First-principles data

HSE06+D3(BJ) predicts that a free-standing 2D crystal of monoclinic SnVS4 (space group No. 12) (layer count 2) has an ionization potential of 6.67 eV.